Computed values

HSE06+D3(BJ) gives rhombohedral ZnCuCa₂ in #160 an average volume per atom of 26 Å^3/atom.

r2SCAN meta-GGA predicts that HfNb5 in Cmmm has an average volume per atom of 19 Å^3/atom.

revTPSS predicts that orthorhombic ordered Mg₀.₇₅Cd₀.₂₅O in #65 has an average volume per atom of 11 Å^3/atom.

PET-OMAD-S (machine-learned potential) gives orthorhombic Li₃ClI₂ in #44 an average volume per atom of 27 Å^3/atom.

vdW-DF3-opt1 predicts that tetragonal ZnFeY₂C in #123 (uniaxial [110] strain of +1.2%) has an average volume per atom of 17 Å^3/atom.

HSE06 hybrid DFT predicts that monoclinic GaIn₃AsSb₃ in #6 has an average volume per atom of 32 Å^3/atom.

DFT (PBEsol) gives Ta4InGeN2 in P-6m2 an average volume per atom of 14 Å^3/atom.

DFT (PBEsol) predicts that monoclinic Ba₄ClF₇ in #6 has an average volume per atom of 20 Å^3/atom.